Computed values

Task: estimate the HSE result for substitutional Si on the O site in ordered Hf<sub>0.5</sub>Zr<sub>0.5</sub>O<sub>2</sub> (space group #4) (ordered alloy, 2a site coordinated by 2 Zr, 1 Hf and 1 O at an average distance of 2.21 Å).
Answer: highest stable charge state 6 e and minimum stable charge state -2 e

Q: What does ωB97M-V//ωB97X-D3(BJ) give for gaseous WSF (name: fluorosulfidotungsten) (remark: a ground state's spin is unsure)?
A: The negative-ion energy change on relaxing from the neutral's geometry is -0.10 eV.

Task: estimate the r²SCAN result for Al migration by the vacancy mechanism in TiSi2 (space group Fddd) (on Si's site, paired with a vacancy of Si, axes a < b < c) (remark: not checked against measurements; activation energies built on it missed their lab check).
Answer: E<sub>m</sub> (3D) 0.75 eV and maximum saddle-point energy of the dopant-moving jumps, with the lowest dopant–vacancy pair as zero 0.56 eV

Q: What does LDA give for a stack of MoS2, MoS2 and WS2 (bottom to top) in AbA BcB CaC stacking (stacking listed bottom to top, anions in uppercase, layers strained to a common in-plane lattice constant) (remark: not checked against measurements)?
A: The interplanar spacing across the van der Waals gap between layers 1 and 2 from the bottom is 2.890 Å and the interplanar spacing across the van der Waals gap between layers 2 and 3 from the bottom is 2.923 Å.

Q: What does r²SCAN give for substitutional N on the O site paired with an O vacancy in alpha-aluminum(III) oxide (space group #167) (charge state -1)?
A: The Bader charge of one Al atom 2.9 Å from the defect center is 2.49 e, the mean QTAIM charge q(O) of 2 atoms 3.0 Å from the centre of the defect is -1.69 e, the mean QTAIM charge q(O) of 2 atoms 3.1 Å from the centre of the defect is -1.68 e, the Bader charge of one O atom 3.5 Å from the defect center is -1.69 e, the Bader charge of one O atom 3.6 Å from the defect center is -1.69 e and the Bader charge of one O atom 4.0 Å from the defect center is -1.67 e.

Task: estimate the HSE06 on r²SCAN+rVV10 geometries result for vacancy-compensated Mg-doped ZrO<sub>2</sub> in the antipolar Pbca structure, 3.12% Mg on cation sites, 1.56% V_O on O sites (polar-phase (001) in-plane lattice, ε<sub>∥</sub> = 0%, this phase in its lowest-energy epitaxial orientation, single quasirandom Zr<sub>31</sub>MgO<sub>63</sub> supercell) (remark: not checked against measurements).
Answer: highest occupied energy level vs. that of the ferroelectric Pca2_1 film, aligned on the anions -0.10 eV and CBM relative to the polar Pca21 film's CBM, anion-aligned -0.02 eV

Task: estimate the harmonic transition-state theory on rev-vdW-DF2 result for Mo(NH)F<sub>2</sub>_ads + H_ads → Mo(NH)F_ads + HF_ads on Mo<sub>2</sub>N(001) (β phase, Mo/N-terminated) (remark: this method missed its lab check on barriers).
Answer: base-10 logarithm of the per-site forward rate constant in s⁻¹ at 200 °C and unit coverages -2.8, base-10 logarithm of the per-site forward rate constant in s⁻¹ at 300 °C and unit coverages 0.1, base-10 logarithm of the per-site forward rate constant in s⁻¹ at 400 °C and unit coverages 2.1 and log10 of the backward rate constant in site⁻¹ s⁻¹ at 300 °C and unit coverages 11.9

Task: estimate the r²SCAN result for Mg/Ge co-substituted wurtzite AlN with cation-site fractions of 4.17% Mg and 4.17% Ge (fully relaxed, single Al<sub>44</sub>Mg<sub>2</sub>Ge<sub>2</sub>N<sub>48</sub> SQS) (remark: not checked against measurements).
Answer: lattice parameter a 3.117 Å and c lattice parameter 4.997 Å